First-principles data

According to rVV10, rock-salt uranium antimonide has an E_form of -0.26 eV/atom. Experiment gives it a formation enthalpy of -138.5 kJ/mol (298.15 K, direct reaction calorimetry). At the r²SCAN level, CaBi2ZrO6 (P-6m2) shows a volume of 15.8 Å3/atom. At the vdW-DF2 level, CaPbAg4Ge2S8 (P222) (remark: doubtful: it relaxed to a cell whose proportions differ from the given one's by over 8%) shows a volume of 25.5 Å3/atom. According to GGA-PBEsol, Sn4Pb (P-3m1) has a bulk modulus B of 53 GPa.